Calculated properties

Q: What does WC give for AlGa3P4 (P-43m) (-1.2% biaxial strain in the (001) plane)?
A: The electron effective mass is 0.31 m0.